{"compound": "MnTe", "space_group": "No. 36", "system": "uniaxial strain ∥ [100]: +0.8%", "method": "PBEsol", "calculated energy gap [eV]": 1.13, "measured": "unstrained MnTe (B8, P63/mmc): optical gap = 1.3 eV"}
{"compound": "SiGe", "space_group": "P-6m2", "system": "at 3 GPa", "method": "mBJ", "calculated energy gap [eV]": 1.00, "measured": "Si0.5Ge0.5 (alloy, amorphous): optical gap = 1.45 eV (film, hydrogenated a-Si,Ge:H, about 50 at.% Ge, glow discharge, Tauc plot)"}
{"compound": "Sr3VO4", "space_group": "P2/c", "method": "AK13", "calculated energy gap [eV]": 2.68}
{"compound": "cubic ZnS", "method": "r²SCAN", "calculated energy gap [eV]": 2.72, "measured": "band gap = 3.54 eV (sphalerite, 298 K)"}
{"compound": "TaPt6Al", "space_group": "No. 123", "method": "r2SCAN+D3(BJ)", "calculated energy gap [eV]": 0.00}
{"compound": "NbW3", "space_group": "No. 71", "system": "at a pressure of 8 GPa", "method": "HISS", "calculated energy gap [eV]": 0.00}
{"compound": "RbKMgH4", "space_group": "I4mm", "system": "at 20 GPa", "method": "PBE0", "calculated energy gap [eV]": 5.63}
{"compound": "AlN", "space_group": "F-43m", "method": "revM06", "calculated energy gap [eV]": 6.36, "measured": "band gap = 5.4 eV (zincblende, indirect)"}
{"compound": "Rb3YBr6", "space_group": "No. 148", "method": "AM05", "calculated energy gap [eV]": 4.52}
{"compound": "Ag2GeTe2O", "space_group": "No. 36", "method": "HSE06", "calculated energy gap [eV]": 0.71}
{"compound": "La3FeBi", "space_group": "R3m", "system": "+2% biaxial strain in the (0001) plane", "method": "HSE12s+SOC", "calculated energy gap [eV]": 0.00}
{"compound": "Mg2CdZnS4", "space_group": "No. 160", "method": "sX-LDA", "calculated energy gap [eV]": 1.75}
{"compound": "ordered Be2Zr0.5Ti0.5", "space_group": "No. 71", "method": "HISS", "calculated energy gap [eV]": 0.00}
{"compound": "monoclinic HfO2", "space_group": "No. 14", "system": "at a pressure of 6 GPa", "method": "PBEsol", "calculated energy gap [eV]": 4.17, "measured": "HfO2 (monoclinic, P21/c) at ambient pressure: band gap = 5.7 eV"}
{"compound": "Sc6WO12", "space_group": "No. 148", "method": "r²SCAN", "calculated energy gap [eV]": 3.63}
{"compound": "GeSbTe3", "space_group": "No. 11", "method": "MVS", "calculated energy gap [eV]": 0.00}